First-principles data

Crystal & System & Theory & Remark & Dissociation energy at 0 K [eV] \\
\hline
TaCl$_4$(NC$_4$H$_8$) → TaCl$_4$ + NC$_4$H$_8$ (gas phase) & ligand: pyrrolidino & B2GP-PLYP-D3(BJ)//ωB97X-D3(BJ) & not checked against measurements & 3.61 \\
Re(O)H + O channel of gas-phase ReO$_2$H dissociation & - & B2GP-PLYP-D3(BJ)//ωB97X-D3(BJ) & not checked against measurements; a ground state's spin is unsure & 6.90 \\
AlH$_2$(OH$_2$) → AlH$_2$ + H$_2$O (gas phase) & - & PBE0-D3(BJ)//ωB97X-D3(BJ) & not checked against measurements & 0.63 \\
gas-phase dissociation NHMe → NMe + H & parent molecule: methylaminyl radical & B2GP-PLYP-D3(BJ)//ωB97X-D3(BJ) & not checked against measurements & 3.51 \\
the gas-phase dissociation B(O)H → BO + H & - & PBE0-D3(BJ)//ωB97X-D3(BJ) & not checked against measurements & 4.63 \\
gas-phase dissociation BCl(NEtMe) → BCl + NEtMe & - & CCSD(T)//ωB97X-D3(BJ) & not checked against measurements & 3.55 \\
gas-phase dissociation Ti(OtBu)2 → Ti(OtBu) + OtBu & - & ωB97M-V//ωB97X-D3(BJ) & not checked against measurements; a ground state's spin is unsure & 4.94 \\
MoCl + F channel of gas-phase MoFCl dissociation & - & B2GP-PLYP-D3(BJ)//ωB97X-D3(BJ) & not checked against measurements & 5.10 \\
the gas-phase dissociation RhH(CO)3 → Rh(CO)3 + H & - & CCSD(T)//ωB97X-D3(BJ) & not checked against measurements & 3.08 \\
the gas-phase dissociation Ti(NEtMe)2 → Ti(NEtMe) + NEtMe & - & r2SCAN-D4//ωB97X-D3(BJ) & not checked against measurements; a ground state's spin is unsure & 3.49 \\
the gas-phase dissociation GeHBr2 → GeHBr + Br & - & CCSD(T)//ωB97X-D3(BJ) & not checked against measurements & 1.95 \\
the gas-phase dissociation SbCl2(SMe) → SbCl2 + SMe & - & CCSD(T)//ωB97X-D3(BJ) & not checked against measurements & 2.53 \\
gas-phase dissociation MoCp2Cl2 → MoCpCl2 + Cp & - & PBE0-D3(BJ)//ωB97X-D3(BJ) & not checked against measurements & 2.46 \\
gas-phase dissociation [Cu(iPr-amd)]2 → Cu(iPr-amd) + Cu(iPr-amd) & iPr-amd: N,N'-diisopropylacetamidinato & B2GP-PLYP-D3(BJ)//ωB97X-D3(BJ) & not checked against measurements & 4.52 \\
the gas-phase dissociation CF2BrI → CF2I + Br & - & r2SCAN-D4//ωB97X-D3(BJ) & not checked against measurements & 2.58 \\
AsH(OH) → AsH + OH (gas phase) & - & CCSD(T)//ωB97X-D3(BJ) & not checked against measurements & 3.23 \\